{"formula": "CrFe2ZnN", "sg": "P4/mmm, No. 123", "xc": "GGA-PBEsol", "elastic stiffness constant C44 [GPa]": 111.2, "largest single-site spin moment (m_max) [μ_B]": 1.018, "aggregate shear-wave velocity VS [km s⁻¹]": 4.090, "θD from elastic constants [K]": 620.1}
{"formula": "MnPt6Zn", "sg": "P4/mmm, No. 123", "xc": "SevenNet-0 (machine-learned potential)", "elastic stiffness constant C44 [GPa]": 54.44, "polycrystalline Poisson's ratio ν (Hill average)": 0.409, "longitudinal sound speed in the polycrystalline material [km s⁻¹]": 3.918, "aggregate shear-wave velocity VS [km s⁻¹]": 1.540, "θD from elastic constants [K]": 209.3}
{"formula": "Hf4MoWPb2", "sg": "P4/mmm, No. 123", "xc": "MACE-MPA-0 (machine-learned potential)", "remark": "doubtful: it relaxed to a cell whose proportions differ from the given one's by over 8%", "elastic stiffness constant C44 [GPa]": 51.09, "polycrystalline Poisson's ratio ν (Hill average)": 0.338, "longitudinal sound speed in the polycrystalline material [km s⁻¹]": 3.390, "aggregate shear-wave velocity VS [km s⁻¹]": 1.678, "θD from elastic constants [K]": 204.1}
{"formula": "LiZrIrSi", "sg": "F-43m, No. 216", "xc": "r2SCAN meta-GGA", "elastic stiffness constant C44 [GPa]": 100.2, "polycrystalline Poisson's ratio ν (Hill average)": 0.296, "longitudinal sound speed in the polycrystalline material [km s⁻¹]": 5.536, "aggregate shear-wave velocity VS [km s⁻¹]": 2.979, "θD from elastic constants [K]": 403.2}
{"formula": "AlSiSb", "sg": "P-3m1, No. 164", "xc": "MACE-MPA-0 (machine-learned potential)", "elastic stiffness constant C44 [GPa]": 18.37, "polycrystalline Poisson's ratio ν (Hill average)": 0.338, "empirical-model Hv [GPa]": 3.136, "longitudinal sound speed in the polycrystalline material [km s⁻¹]": 4.805, "aggregate shear-wave velocity VS [km s⁻¹]": 2.378, "θD from elastic constants [K]": 266.0}
{"formula": "Al4P3As", "sg": "R3m", "xc": "GFN1-xTB (tight binding)", "elastic stiffness constant C44 [GPa]": 30.89, "polycrystalline Poisson's ratio ν (Hill average)": 0.280, "empirical-model Hv [GPa]": 5.364, "longitudinal sound speed in the polycrystalline material [km s⁻¹]": 6.606, "aggregate shear-wave velocity VS [km s⁻¹]": 3.650, "θD from elastic constants [K]": 435.7}
{"formula": "MnCo5Ga4", "sg": "P4/mmm", "xc": "MACE-MPA-0 (machine-learned potential)", "elastic stiffness constant C44 [GPa]": 115.6, "polycrystalline Poisson's ratio ν (Hill average)": 0.285, "longitudinal sound speed in the polycrystalline material [km s⁻¹]": 5.740, "aggregate shear-wave velocity VS [km s⁻¹]": 3.148, "θD from elastic constants [K]": 457.0}
{"formula": "NiAuCo3In", "sg": "P-6m2", "xc": "PET-OMat-S (machine-learned potential)", "elastic stiffness constant C44 [GPa]": 21.57, "polycrystalline Poisson's ratio ν (Hill average)": 0.406, "longitudinal sound speed in the polycrystalline material [km s⁻¹]": 4.110, "aggregate shear-wave velocity VS [km s⁻¹]": 1.632, "θD from elastic constants [K]": 229.1}
{"formula": "Mn4Be3S6Se", "sg": "R3m", "xc": "PET-OMat-S (machine-learned potential)", "elastic stiffness constant C44 [GPa]": 17.72, "polycrystalline Poisson's ratio ν (Hill average)": 0.305, "longitudinal sound speed in the polycrystalline material [km s⁻¹]": 5.165, "aggregate shear-wave velocity VS [km s⁻¹]": 2.736, "θD from elastic constants [K]": 340.7}
{"formula": "manganese selenide", "sg": "P6_3/mmc, No. 194", "xc": "PET-OMat-S (machine-learned potential)", "remark": "not the ground state", "elastic stiffness constant C44 [GPa]": 25.64, "polycrystalline Poisson's ratio ν (Hill average)": 0.115, "longitudinal sound speed in the polycrystalline material [km s⁻¹]": 3.314, "aggregate shear-wave velocity VS [km s⁻¹]": 2.185, "θD from elastic constants [K]": 266.4, "experiment": "MnSe (cubic, Fm-3m): Debye temperature = 360 K"}
{"formula": "Sr2PtGe", "sg": "R3m, No. 160", "xc": "MACE-MPA-0 (machine-learned potential)", "elastic stiffness constant C44 [GPa]": 6.12, "polycrystalline Poisson's ratio ν (Hill average)": 0.310}
{"formula": "MgAu2CoC", "sg": "P4/mmm, No. 123", "case": "in the MgRh2CoC lattice", "xc": "SevenNet-l3i5 (machine-learned potential)", "elastic stiffness constant C44 [GPa]": 46.44, "polycrystalline Poisson's ratio ν (Hill average)": 0.410, "longitudinal sound speed in the polycrystalline material [km s⁻¹]": 5.965, "aggregate shear-wave velocity VS [km s⁻¹]": 2.332, "θD from elastic constants [K]": 337.5}
{"formula": "Ta2W3Al2", "sg": "R-3m, No. 166", "xc": "PET-OMat-S (machine-learned potential)", "elastic stiffness constant C44 [GPa]": 25.00, "polycrystalline Poisson's ratio ν (Hill average)": 0.395, "longitudinal sound speed in the polycrystalline material [km s⁻¹]": 4.295, "aggregate shear-wave velocity VS [km s⁻¹]": 1.788, "θD from elastic constants [K]": 236.7}
{"formula": "TiNiAl", "sg": "P63/mmc", "case": "on the lattice of TiPdAl", "xc": "PET-OMat-S (machine-learned potential)", "elastic stiffness constant C44 [GPa]": 21.62, "polycrystalline Poisson's ratio ν (Hill average)": 0.328, "longitudinal sound speed in the polycrystalline material [km s⁻¹]": 5.078, "aggregate shear-wave velocity VS [km s⁻¹]": 2.569, "θD from elastic constants [K]": 344.2}
{"formula": "Ru2RhAl", "sg": "P4/mmm", "xc": "PET-OMat-S (machine-learned potential)", "elastic stiffness constant C44 [GPa]": 142.0, "polycrystalline Poisson's ratio ν (Hill average)": 0.351, "longitudinal sound speed in the polycrystalline material [km s⁻¹]": 5.792, "aggregate shear-wave velocity VS [km s⁻¹]": 2.778, "θD from elastic constants [K]": 386.1}
{"formula": "Ti2MoIr2CoAl2", "sg": "P-4m2, No. 115", "xc": "MACE-MPA-0 (machine-learned potential)", "elastic stiffness constant C44 [GPa]": 109.6, "polycrystalline Poisson's ratio ν (Hill average)": 0.308, "longitudinal sound speed in the polycrystalline material [km s⁻¹]": 5.879, "aggregate shear-wave velocity VS [km s⁻¹]": 3.096, "θD from elastic constants [K]": 425.6}